[MACE-MPA-0 (machine-learned potential)] Cr3VNb2W2C6 (Pm) (remark: doubtful: the cell and its end members may not have kept one structure): WNbV2C3–WNbCr2C3 mixing energy (R3m endmembers as reference) = -20.67 meV per atom